Simulation summary

## normal Ga-O bond in the near-interface region of SiO2 on the polar faces of GaN, 0.0 Å into the GaN from interface 1, the Ga face, (0001), of GaN against SiO2, total charge 0, reaction: Ga-O + H2 → Ga-H + H-O
r2SCAN+rVV10 + transition-state theory with a kT/h prefactor results
remark: one path at one site in one model; an end point may not be fully relaxed; not checked against measurements
log10 of the ZPE-corrected forward rate constant in s⁻¹ at 125 °C: 10.9
log10 of the ZPE-corrected forward rate constant in s⁻¹ at 400 °C: 12.0
decadic logarithm of the ZPVE-corrected rate constant of the reverse reaction in s⁻¹ at 125 °C: 2.2
decadic logarithm of the ZPVE-corrected rate constant of the reverse reaction in s⁻¹ at 400 °C: 6.8

## Ge dangling bond back-bonded to three Ge atoms near the GeO2/Ge(001) interface, 1.5 Å into the Ge from interface 2, total charge 0, reaction: Ge-H → H in one of that atom's back bonds
HISS + transition-state theory with a kT/h prefactor results
remark: one path at one site in one model; not checked against measurements
log10 of the ZPE-corrected forward rate constant in s⁻¹ at 125 °C: -8.1
log10 of the ZPE-corrected forward rate constant in s⁻¹ at 400 °C: 0.7
decadic logarithm of the ZPVE-corrected rate constant of the reverse reaction in s⁻¹ at 125 °C: 8.7
decadic logarithm of the ZPVE-corrected rate constant of the reverse reaction in s⁻¹ at 400 °C: 10.7

## vacant O site near the interface of (001)-oriented monoclinic HfO2 on amorphous SiO2, 0.8 Å into the monoclinic HfO2 from interface 2, total charge +2, reaction: H in the O vacancy + H on a nearby anion → the vacancy + H2
HSE06 + transition-state theory with a kT/h prefactor results
remark: one path at one site in one model; not checked against measurements
log10 of the ZPE-corrected forward rate constant in s⁻¹ at 125 °C: -1.5
log10 of the ZPE-corrected forward rate constant in s⁻¹ at 400 °C: 4.6

## near-interface Ga dangling bond backed by three As, Al2O3 on In0.5Ga0.5As(110), 1.2 Å into the In0.5Ga0.5As from interface 1, the upper (110) face of In0.5Ga0.5As against Al2O3, total charge 0, reaction: Ga-H + H′2 → Ga-H′ + HH′
HISS + transition-state theory with a kT/h prefactor results
remark: one path at one site in one model; not checked against measurements
log10 of the ZPE-corrected forward rate constant in s⁻¹ at 125 °C: 2.4
log10 of the ZPE-corrected forward rate constant in s⁻¹ at 400 °C: 6.9
decadic logarithm of the ZPVE-corrected rate constant of the reverse reaction in s⁻¹ at 125 °C: -3.3
decadic logarithm of the ZPVE-corrected rate constant of the reverse reaction in s⁻¹ at 400 °C: 3.5